First-principles data

According to LAK on r²SCAN geometries, β-Ga2O3 (C2/m) with Ta on 1.67% of the Ga sites (6.3×10²⁰ cm⁻³) (periodic array of neutral dopants, site beside 6 O, at the undoped r2SCAN lattice, no spin-orbit coupling) (remark: the same calculation in HSE06 missed its lab check) has a Drude optical mass parallel to a for the undoped host bands rigidly filled with the same number of conduction electrons of 0.400 m₀, a rigid-band electron optical mass along [010] of the dopant-free host at the same carrier concentration of 0.393 m₀ and a m*_opt ⊥ ab (rigid-band model of the undoped host at the same electron density) of 0.386 m₀.
At the r²SCAN level, β-Ga2O3 (C2/m) with Ce on 8.33% of the Ga sites (3.2×10²¹ cm⁻³) (periodic array of neutral dopants, site beside 6 O, at the undoped r2SCAN lattice, no spin-orbit coupling) (remark: the same calculation in HSE06 missed its lab check; dopant states pin the Fermi level, so the carrier count is an estimate) shows a Drude optical mass parallel to a for the undoped host bands rigidly filled with the same number of conduction electrons of 0.360 m₀, a rigid-band electron optical mass along [010] of the dopant-free host at the same carrier concentration of 0.357 m₀ and a m*_opt ⊥ ab (rigid-band model of the undoped host at the same electron density) of 0.347 m₀.
At the TASK on r²SCAN geometries level, monoclinic β-Ga2O3 (C2/m) with 5.56% of the O atoms replaced by Br (3.2×10²¹ cm⁻³) (periodic array of neutral dopants, site beside 3 Ga (1 of them tetrahedral), at the undoped r2SCAN lattice, no spin-orbit coupling) (remark: the same calculation in HSE06 missed its lab check; forms that distort the whole host were lower) shows a Drude optical mass parallel to a for the undoped host bands rigidly filled with the same number of conduction electrons of 0.648 m₀, a rigid-band electron optical mass along [010] of the dopant-free host at the same carrier concentration of 0.576 m₀ and a m*_opt ⊥ ab (rigid-band model of the undoped host at the same electron density) of 0.571 m₀.
According to LAK on r²SCAN geometries, H-doped β-Ga2O3 (C2/m, 1.11% of O sites substituted, 6.3×10²⁰ cm⁻³) (ordered array of neutral impurities, 3 nearest-neighbor Ga of which 1 tetrahedral, pure host's r2SCAN lattice, local symmetry C_s, spin-orbit coupling neglected) (remark: the same calculation in HSE06 missed its lab check; another form is close in energy, and other methods may prefer it) has a Drude optical mass parallel to a for the undoped host bands rigidly filled with the same number of conduction electrons of 0.400 m₀, a rigid-band electron optical mass along [010] of the dopant-free host at the same carrier concentration of 0.393 m₀ and a m*_opt ⊥ ab (rigid-band model of the undoped host at the same electron density) of 0.386 m₀.
According to LAK on r²SCAN geometries, monoclinic β-Ga2O3 (C2/m) with 4.17% of the Ga atoms replaced by Ti (1.6×10²¹ cm⁻³) (charge-neutral periodic doping, site bonded to 6 oxygen atoms, cell fixed to the undoped r2SCAN lattice, dopant site symmetry m, no spin-orbit interaction) (remark: the same calculation in HSE06 missed its lab check; dopant states pin the Fermi level, so the carrier count is an estimate) has a Drude optical mass parallel to a for the undoped host bands rigidly filled with the same number of conduction electrons of 0.293 m₀, a rigid-band electron optical mass along [010] of the dopant-free host at the same carrier concentration of 0.297 m₀ and a m*_opt ⊥ ab (rigid-band model of the undoped host at the same electron density) of 0.279 m₀.
At the HSE06 on r²SCAN geometries level, β-Ga2O3 (C2/m) with Cl on 5.56% of the O sites (3.2×10²¹ cm⁻³) (periodic array of neutral dopants, site beside 3 Ga (1 of them tetrahedral), at the undoped r2SCAN lattice, no spin-orbit coupling) (remark: this method missed its lab check) shows a Drude optical mass parallel to a for the undoped host bands rigidly filled with the same number of conduction electrons of 0.591 m₀, a rigid-band electron optical mass along [010] of the dopant-free host at the same carrier concentration of 0.556 m₀ and a m*_opt ⊥ ab (rigid-band model of the undoped host at the same electron density) of 0.546 m₀.
According to HSE06 on r²SCAN geometries, monoclinic β-Ga2O3 (C2/m) with 8.33% of the Ga atoms replaced by Sn (3.2×10²¹ cm⁻³) (charge-neutral periodic doping, site bonded to 6 oxygen atoms, cell fixed to the undoped r2SCAN lattice, dopant site symmetry m, no spin-orbit interaction) (remark: this method missed its lab check) has a Drude optical mass parallel to a for the undoped host bands rigidly filled with the same number of conduction electrons of 0.591 m₀, a rigid-band electron optical mass along [010] of the dopant-free host at the same carrier concentration of 0.556 m₀ and a m*_opt ⊥ ab (rigid-band model of the undoped host at the same electron density) of 0.546 m₀.
According to TASK on r²SCAN geometries, monoclinic β-Ga2O3 (C2/m) with 2.78% of the O atoms replaced by Br (1.6×10²¹ cm⁻³) (periodic array of neutral dopants, site beside 3 Ga (1 of them tetrahedral), at the undoped r2SCAN lattice, no spin-orbit coupling) (remark: the same calculation in HSE06 missed its lab check; forms that distort the whole host were lower) has a Drude optical mass parallel to a for the undoped host bands rigidly filled with the same number of conduction electrons of 0.517 m₀, a rigid-band electron optical mass along [010] of the dopant-free host at the same carrier concentration of 0.482 m₀ and a m*_opt ⊥ ab (rigid-band model of the undoped host at the same electron density) of 0.480 m₀.